Simulation summary

LaNiRhSnP [P4/nmm] | DFT (r2SCAN) | average interband contribution to Im(ε) in the 800–2500 nm range: 23
Nb5Ru6Pd [Immm] | DFT (r2SCAN) | average interband contribution to Im(ε) in the 800–2500 nm range: 42
FeGa4Al [I4/mcm] | DFT (r2SCAN) | average interband contribution to Im(ε) in the 800–2500 nm range: 40
Ba2Cu3AlGe4 [P-4m2] | DFT (r2SCAN) | average interband contribution to Im(ε) in the 800–2500 nm range: 21
Ta2MoB2 [P4/mbm] | DFT (r2SCAN) | average interband contribution to Im(ε) in the 800–2500 nm range: 42
V2NiAu [P4/mmm] | DFT (r2SCAN) | average interband contribution to Im(ε) in the 800–2500 nm range: 49
Ba2Zn3AlSn4 [P-4m2] | DFT (r2SCAN) | average interband contribution to Im(ε) in the 800–2500 nm range: 19
Sc2Rh4GaGe [P4/mmm] | DFT (r2SCAN) | average interband contribution to Im(ε) in the 800–2500 nm range: 16
SrPtGeSi2 [I4mm] | DFT (r2SCAN) | average interband contribution to Im(ε) in the 800–2500 nm range: 39
Sr2Mg3GaSn4 [P-4m2] | DFT (r2SCAN) | average interband contribution to Im(ε) in the 800–2500 nm range: 12
Y2Rh3Cu [R-3m] | DFT (r2SCAN) | average interband contribution to Im(ε) in the 800–2500 nm range: 47
IrPdSi [Pnma] | DFT (r2SCAN) | average interband contribution to Im(ε) in the 800–2500 nm range: 33